Task: estimate the r²SCAN result for Fe₁₀GaAl₅ (I422, #97).
Answer: formation energy from the elements -0.1 eV/atom

Task: estimate the r2SCAN-L result for Ru₂GaAlGe (Cmcm, #63).
Answer: calculated bandgap 0.0 eV

Q: What does r²SCAN give for the half-Heusler ZrIrAs (100) surface (F4̄3m, #216)?
A: The specific surface energy is 2.0 J m⁻².

Task: estimate the r²SCAN result for TiTa₃PbB₄ (Immm, #71).
Answer: formation energy from the elements -0.7 eV/atom

Q: What does r2SCAN+rVV10 give for the In₆IrO₁₂ (0001) surface (R3̄, #148)?
A: The semilocal EA is 5.78 eV and the ionisation potential from a semi-local functional is 6.62 eV.

Task: estimate the r²SCAN result for the ZnMoN₂ (101̄3) surface (P6₃mc, #186) (remark: may be polar).
Answer: specific surface energy 2.1 J m⁻²

Task: estimate the a fit to the RPA's screening (on r2SCAN's bands) result for Na2InAlSe4 (I-42m).
Answer: screening parameter μ 1.17 Å⁻¹

Task: estimate the r2SCAN+rVV10 result for LiCdZn₇GaSe₈S₂ (P2/m, #10).
Answer: magnetic moment per atom 0.0 μB/atom

Task: estimate the r²SCAN result for Zr₄Co₇Sn₄ (P4̄3m, #215).
Answer: theoretical density 8.61 g/cm^3, energy above the convex hull of competing phases 19 meV atom⁻¹, E_coh 4.98 eV/atom and DOS(E_F) 0.39 per eV per atom

Task: estimate the r2SCAN+U result for Mg₄Fe₈SiO₄(SO₄)₇F₈ (P1, #1).
Answer: theoretical density 3.36 g/cm^3 and energy above the convex hull of competing phases 70 meV atom⁻¹

Task: estimate the r²SCAN result for the Ag₂₀Ge₁₀OS₂₀ (011̄) surface (P1̄, #2) (remark: may be polar).
Answer: specific surface energy 0.5 J m⁻²

Q: What does optB86b-vdW give for Ti₂NbAu₂ (I4/mmm, #139)?
A: The formation energy from the elements is -0.3 eV/atom.

Q: What does r²SCAN give for Ba₄TcO₆ (P4/mmm, #123)?
A: The theoretical density is 6.33 g/cm^3, the energy above the convex hull of competing phases is 20 meV atom⁻¹ and the E_coh is 5.48 eV/atom.

Task: estimate the r2SCANh result for Rb₄La₄HfOsTa₆O₂₈ (Cm, #8).
Answer: formation energy from the elements -3.1 eV/atom

Task: estimate the r²SCAN result for SrOsAl₄ (Pmma, #51).
Answer: volume 20 Å³ per atom

Task: estimate the HSE result for YCu₂ScTeSe₃ (P3m1, #156).
Answer: formation energy from the elements -1.3 eV/atom